Calculated properties

C$_{24}$H$_{26}$O$_{6}$S$_{2}$ (P$\bar{1}$)
functional: r2SCAN+rVV10
CBM effective mass: 5.70 mₑ

Rb$_{8}$Co$_{3}$O$_{8}$ (C2/m)
functional: r2SCAN+U
energy above the ground-state hull: 6 meV atom⁻¹
density: 3.67 g/cm³

C$_{17}$H$_{13}$N$_{3}$O (P$\bar{1}$)
functional: r2SCAN+rVV10
electric field gradient (EFG) V$_{zz}$ at oxygen nuclei: -14.6 ×10²¹ V/m²
oxygen electric field gradient (EFG) asymmetry parameter: 0.24
O NQCC (absolute value): 9.02 MHz
highest zero-field quadrupole resonance frequency of the O nuclei: 2.67 MHz

Tl2Sr(SeO4)2 (R-3m)
functional: HSE06
calculated energy gap: 5.11 eV